DFT results

Compound & System & Theory & Remark & Core-level Ni 2p3/2 binding-energy shift (relative to the substrate's own line) [eV] \\
\hline
bare NiSi(010), in the setting Pnma, whose b is the shortest axis & surface Ni atom (bonded to 4 Si, and to Cl of the adsorbate; 0.1 Å above the adsorbate-free surface's top heavy atom) beside reacted PCl3 (split into Cl2P (on Ni and Si) and Cl (on Si)), coverage 0.89 per nm² & RPBE ΔSCF on r2SCAN+rVV10 geometries & its lab check passed, but had no case like this; the thin slab distorts; the surface is metastable, as it has a lower form; other products may be lower & -0.88 \\